First-principles data

Cu2SeS (space group P-4m2), (111) surface | r2SCAN meta-GGA | work function 5.75 eV
ZrGeSi (space group Cmcm), (041) slab | DFT (PBEsol) | work function 4.58 eV
NiTiScSi2 (space group Pmmn), (001) slab, spin-unpolarized | r2SCAN meta-GGA | work function 2.64 eV
h-RuZrAs, (20-21) slab | r2SCAN meta-GGA | work function 3.96 eV
TaSc2CO2 (space group P6_3/mmc), (10-12) slab | r2SCAN meta-GGA | work function 3.06 eV
Ti3Sn (space group Fm-3m), (110) surface | r2SCAN meta-GGA | work function 4.13 eV
Pt6ZnAl (space group P4/mmm), (112) surface | r2SCAN meta-GGA | work function 5.16 eV
MgB2C2 (space group Cmce), (001) surface | r2SCAN meta-GGA | work function 3.74 eV
TiHf5C6 (space group C2/m), (131) slab | r2SCAN meta-GGA | work function 4.20 eV
Bi2NaTe4 (space group R-3m), (0001) slab | r2SCAN+rVV10 | work function 5.68 eV
Al3ZnY2 (space group Fmmm), (110) slab | r2SCAN meta-GGA | work function 3.63 eV
Fe2SmSi2 (space group I4/mmm), (105) slab | r2SCAN meta-GGA | work function 3.42 eV
AlRe4Ta3 (space group I4/mmm), (116) slab | r2SCAN meta-GGA | work function 4.48 eV
Nb2Al2C (space group P-3m1), (01-13) surface | r2SCAN meta-GGA | work function 4.19 eV
β-niobium subnitride, (20-21) slab | r2SCAN meta-GGA | work function 3.39 eV
ReHf (space group Pm-3m), (110) slab | r2SCAN meta-GGA | work function 4.59 eV
CuIr4MnBa4 (space group P2/m), (001) slab | r2SCAN meta-GGA | work function 2.69 eV
Cu4ThLi (space group Cmmm), (021) slab | r2SCAN meta-GGA | work function 3.36 eV
Ni2Sc3Si3 (space group Cmcm), (010) slab, spin-unpolarized | r2SCAN meta-GGA | work function 3.29 eV
LaPd5Hg2 (space group I4/mmm), (116) surface | r2SCAN meta-GGA | work function 3.99 eV
zincblende ruthenium monocarbide, (110) slab | r2SCAN meta-GGA | work function 4.71 eV
YLa4ON4 (space group C2/m), (101) slab | DFT (PBEsol) | work function 1.64 eV
PtNi3N (space group Pm-3m), (310) slab | r2SCAN meta-GGA | work function 4.87 eV
Heusler Rh2MnGe (space group Fm-3m), (211) surface | r2SCAN meta-GGA | work function 4.22 eV
GaCo3FeTi2Ge (space group P4/nmm), (114) slab | r2SCAN meta-GGA | work function 4.43 eV
Nb2Hf2NaGe2O (space group P4/nmm), (001) slab | DFT (PBEsol) | work function 1.73 eV
Sc6K2Se9 (space group P-31m), (2-1-12) slab | r2SCAN meta-GGA | work function 3.33 eV
ZnNi2La2 (space group Immm), (010) slab, spin-unpolarized | r2SCAN meta-GGA | work function 3.38 eV
InSc8S4 (space group I4/m), (211) slab | r2SCAN meta-GGA | work function 2.92 eV
Be6Ni5 (space group Immm), (114) slab, spin-unpolarized | r2SCAN meta-GGA | work function 4.67 eV
NiZnAs (space group F-43m), (210) surface, no spin | r2SCAN meta-GGA | work function 4.51 eV
YThSi2 (space group Pmma), (111) surface | r2SCAN meta-GGA | work function 3.43 eV